InNNi$_3$ in Pm$\bar{3}$m, conduction electrons by HSE06+SOC → Seebeck coefficient at 300 K (doping 1e+18 per cm³) 8 μV/K, Seebeck coefficient at 300 K (doping 1e+19 per cm³) 8 μV/K, Seebeck coefficient at 300 K (doping 1e+20 per cm³) 8 μV/K, Seebeck coefficient at 300 K (doping 1e+21 per cm³) 7 μV/K
CSi$_7$ in P$\bar{4}$3m, positive charge carriers (holes) by HSE06+SOC → Seebeck coefficient at 300 K (doping 1e+18 per cm³) 444 μV/K, Seebeck coefficient at 300 K (doping 1e+19 per cm³) 284 μV/K, Seebeck coefficient at 300 K (doping 1e+20 per cm³) 129 μV/K, Seebeck coefficient at 300 K (doping 1e+21 per cm³) 40 μV/K
stannite Cu2HgSiTe4 in I-42m, holes by HSE06+SOC → Seebeck coefficient at 300 K (doping 1e+18 per cm³) 430 μV/K, Seebeck coefficient at 300 K (doping 1e+19 per cm³) 238 μV/K, Seebeck coefficient at 300 K (doping 1e+20 per cm³) 84 μV/K, Seebeck coefficient at 300 K (doping 1e+21 per cm³) 31 μV/K
Ba2Bi2O2Se3 in C2/m, holes by r2SCAN+SOC (remark: The undoped crystal's own electrons and holes change the coefficient by 10 μV/K or more up to 10¹⁸ per cm³ at 900 K, and the second set's often at heavier doping and lower temperature too. Those values hang on the gap, and on giving electrons and holes the same relaxation time. r2SCAN usually makes a gap too narrow. HSE06 gives these bands a gap of 1.42 eV) → Seebeck coefficient at 300 K (doping 1e+18 per cm³) 480 μV/K, Seebeck coefficient at 300 K (doping 1e+19 per cm³) 290 μV/K, Seebeck coefficient at 300 K (doping 1e+20 per cm³) 138 μV/K, Seebeck coefficient at 300 K (doping 1e+21 per cm³) 45 μV/K
Ga$_2$Mg$_2$Se$_5$ in P$\bar{3}$m1, positive charge carriers (holes) by r2SCAN+SOC (remark: The undoped crystal's own electrons and holes change the coefficient by 10 μV/K or more up to 10¹⁸ per cm³ at 900 K, and the second set's often at heavier doping and lower temperature too. Those values hang on the gap, and on giving electrons and holes the same relaxation time. r2SCAN usually makes a gap too narrow. HSE06 gives these bands a gap of 1.24 eV) → Seebeck coefficient at 300 K (doping 1e+18 per cm³) 468 μV/K, Seebeck coefficient at 300 K (doping 1e+19 per cm³) 271 μV/K, Seebeck coefficient at 300 K (doping 1e+20 per cm³) 103 μV/K, Seebeck coefficient at 300 K (doping 1e+21 per cm³) 64 μV/K
AsBi$_3$S$_6$ in Cmc2$_1$, positive charge carriers (holes) by HSE06+SOC → Seebeck coefficient at 300 K (doping 1e+18 per cm³) 662 μV/K, Seebeck coefficient at 300 K (doping 1e+19 per cm³) 464 μV/K, Seebeck coefficient at 300 K (doping 1e+20 per cm³) 268 μV/K, Seebeck coefficient at 300 K (doping 1e+21 per cm³) 83 μV/K
Ga$_2$InSb$_3$ in Cc, positive charge carriers (holes) by r2SCAN+SOC (remark: The undoped crystal's own electrons and holes change the coefficient by 10 μV/K or more up to 10¹⁸ per cm³ at 300 K, up to 10¹⁹ at 600 K and up to 10¹⁹ at 900 K, and the second set's often at heavier doping and lower temperature too. Those values, of which some even have their sign reversed, hang on the gap, and on giving electrons and holes the same relaxation time. r2SCAN usually makes a gap too narrow. HSE06 gives these bands a gap of 0.40 eV) → Seebeck coefficient at 300 K (doping 1e+18 per cm³) 336 μV/K, Seebeck coefficient at 300 K (doping 1e+19 per cm³) 202 μV/K, Seebeck coefficient at 300 K (doping 1e+20 per cm³) 67 μV/K
Cu2GaAlTe4 in I-42m, holes by HSE06+SOC → Seebeck coefficient at 300 K (doping 1e+18 per cm³) 419 μV/K, Seebeck coefficient at 300 K (doping 1e+19 per cm³) 237 μV/K, Seebeck coefficient at 300 K (doping 1e+20 per cm³) 92 μV/K, Seebeck coefficient at 300 K (doping 1e+21 per cm³) 31 μV/K